- bare (110) face of GaAs, surface As atom (bonded to 2 Ga and As; 1.0 Å above the adsorbate-free surface's top heavy atom) beside reacted N2O (split into N2 (with no bond to the surface) and O (on Ga)), coverage 0.74 per nm²: HSE06 ΔSCF on r2SCAN+rVV10 geometries (remark: its lab check passed, but had no case like this; other products may be lower) As 3d5/2 binding energy shift relative to the substrate peak 0.02 eV